compound  space group  system  functional  lowest q = 0 optical phonon frequency ν_opt (minus sign if imaginary) [1/cm]
GaAl₄Sb₂As₃  I4̄m2  -  SG4  42.75
FeNb2O6  P42/mnm  -  CHGNet 0.3.0 (machine-learned potential)  -86.55
Y₃NbO₇ (yttrium niobium oxide)  Pnma  -  MACE-MPA-0+D3(BJ) (machine-learned potential)  31.91
CdHg₂Zn₂S₅ (cadmium mercury zinc sulfide)  R3m  -  DFT (PBEsol)  20.86
MgAg2SnS4  P-42m  -  SevenNet-l3i5 (machine-learned potential)  34.52
C₇H₇ClO₄  P1̄  at a pressure of 1 GPa  rVV10  47.60
TiAl7  Fm-3m  -  HSE06 hybrid DFT  122.7
C₂₂H₁₉NOSe  P1  at a pressure of 1 GPa  HSE06+D3(BJ)  46.71
Bi₂O₂ClBr  -  2D slab  SevenNet-l3i5+D3(BJ) (machine-learned potential)  64.57
intermetallic FeCo₉Ni₂  P3m1  -  EAM (force field)  33.75
MnGa₂PO₈  Cmmm  -  DFT (PBEsol)  110.8
intermetallic HfV₅  Cmmm  -  DFT (PBEsol)  47.99
WTeO₆  Cmmm  -  MACE-MPA-0 (machine-learned potential)  -85.56
intermetallic Ti₃Nb₂Ru₃  Cmmm  -  PET-OMat-S (machine-learned potential)  146.8
PbSi₄ (lead silicide)  Imm2  -  DFT (PBEsol)  34.71
MnFe2CoNi  P4mm  -  PET-OMat-S (machine-learned potential)  62.85